Calculations on orthorhombic Pa3Co4Ni2Ga5 in Immm with r²SCAN yield an energy of formation of -0.3 eV/atom.

Calculations on LiBrO3·H2O in P1 with rev-vdW-DF2 yield an energy of formation of -0.8 eV/atom.